Calculated properties

crystal, space group, method, V/N [A^3/atom]
Li2VNbSe6, P4/m, PET-OMat-S (machine-learned potential), 22